Task: estimate the hybrid DFT (HSE06) result for the La–C complex (La_Hf–C_O) in m-hafnia (charge -2, spin 1/2, on the O site with 4 Hf at a mean 2.20 Å, about C1 symmetry, nucleus: O with 2 Hf at 1.97 to 2.05 Å and 1 La at 2.27 Å, 4.43 Å from the atom with the most spin).
Answer: ¹⁷O HFC principal value A_ii (lowest in magnitude) -8.12 MHz, intermediate-magnitude principal value of the ¹⁷O hyperfine tensor -8.18 MHz, largest-magnitude principal value of the ¹⁷O hyperfine tensor -14.5 MHz and core contribution to the ¹⁷O Fermi contact term 1.55 MHz

Q: What does hybrid DFT (HSE06) give for the H–H complex (H_i–H_i) in θ-aluminum oxide (charge -1, spin 1/2, about C1 symmetry, nucleus: O with 3 Al at 1.77 to 1.88 Å, 2.26 Å from the atom with the most spin) (remark: this charge is never the stable one)?
A: The ¹⁷O HFC principal value A_ii (lowest in magnitude) is -29.7 MHz, the intermediate-magnitude principal value of the ¹⁷O hyperfine tensor is -29.8 MHz, the largest-magnitude principal value of the ¹⁷O hyperfine tensor is -49.4 MHz and the core contribution to the ¹⁷O Fermi contact term is 4.61 MHz.

Q: What does hybrid DFT (HSE06) give for the Ti–Hf complex (Ti_Zr–Hf_Zr) in m-zirconium dioxide (charge -1, spin 1/2, about C1 symmetry, nucleus: O with 1 Ti at 2.03 Å and 2 Zr at 2.04 to 2.11 Å, 2.03 Å from the atom with the most spin)?
A: The ¹⁷O HFC principal value A_ii (lowest in magnitude) is 0.92 MHz, the intermediate-magnitude principal value of the ¹⁷O hyperfine tensor is 5.46 MHz, the largest-magnitude principal value of the ¹⁷O hyperfine tensor is 7.13 MHz and the core contribution to the ¹⁷O Fermi contact term is -0.23 MHz.